- Na₂Ba₂BiSb (P4̄m2): GGA-PBEsol mean electron effective mass 0.18 m_e
- AgCuHgSiSe₄ (I4̄): HSE06 hybrid DFT mean electron effective mass 0.10 m_e